DFT results

TASK predicts that CsGaC2S6 (R-3) (remark: doubtful) has an electron effective mass m* of 0.68 m_0.

r2SCAN+rVV10 gives Mn3FeRu2Ni3Ga3 (Imm2) a N(E) within ~0.4 eV of E_F of 0.515 states/eV per atom, a spin polarisation near the Fermi level of 58.79 %, a maximum local spin moment of 3.369 μ_B and an energy of mixing ΔE_mix (reference states: MnRuNiGa and MnFeNiGa, both in space group F-43m) of -4.146 meV atom⁻¹.

PET-OMAD-S (machine-learned potential) gives Ba3Al2 (P-3m1) (remark: without LO-TO splitting) a maximum zone-center phonon frequency (no LO-TO splitting) of 168 cm-1.

r²SCAN gives Cs4TlI4Cl (I4) a V/N of 53.6 A^3/atom.